{"compound": "orthorhombic CuHg2InS4", "space_group": "Pmn21", "system": "Ge on the In site (Ge_{In}), 1/4 substitution", "method": "DFT-LDA", "theoretical HOMO-LUMO gap [eV]": 0.000}